With r2SCAN+U, we obtain for Co3Ga4(PO4)6 in P-1 (remark: the magnetic order is undecided) a net spin moment of 0.08 Bohr magnetons per atom.
With DFT (r2SCAN), we obtain for NaBaIrH6 in #216 a net spin moment of 0.00 Bohr magnetons per atom.
Calculations on LiPd7As2 in #139 with DFT-PBEsol yield a net spin moment of 0.00 Bohr magnetons per atom.
Calculations on NaNb2O4(AsO4) in #14 with DFT (r2SCAN) yield a net spin moment of 0.00 Bohr magnetons per atom.